DFT results

At the r2SCAN+rVV10 level, an unsupported 7-cation-layer HfO$_2$ (101) slab cleaved from the centrosymmetric orthorhombic Pbcn phase (indexing cell: 4.9 × 5.7 × 5.2 Å, adsorbates: none) (remark: not checked against measurements) shows a mean bond length of O bound to 2 cations (at the face with the higher vacuum level) of 2.01 Å, a mean Bader charge of O bound to 2 cations (at the face with the higher vacuum level) of -1.26 e, a mean bond length of O bound to 3 cations (at the face with the higher vacuum level) of 2.12 Å and a mean Bader charge of O bound to 3 cations (at the face with the higher vacuum level) of -1.32 e.
At the r2SCAN+rVV10 level, a free-standing (112) slab of tetragonal (P42/nmc) Hf$_{0.5}$Zr$_{0.5}$O$_2$ with 8 cation layers (orientation given for a 3.6 Å × 3.6 Å × 5.2 Å cell, alternating hafnium and zirconium planes, biaxial strain ε = -1.5%, bare surfaces) (remark: not checked against measurements) shows a mean bond length of O bound to 2 cations (at the face with the lower vacuum level) of 2.04 Å, a mean Bader charge of O bound to 2 cations (at the face with the lower vacuum level) of -1.27 e, a mean bond length of O bound to 3 cations (at the face with the lower vacuum level) of 2.11 Å and a mean Bader charge of O bound to 3 cations (at the face with the lower vacuum level) of -1.30 e.